First-principles data

Task: estimate the r²SCAN+D3(BJ) result for As2SO in P-1 (remark: doubtful: the cell and its end members may not have kept one structure).
Answer: enthalpy of mixing ΔH_mix from the C2/m end members AsS and AsO 30.58 meV per atom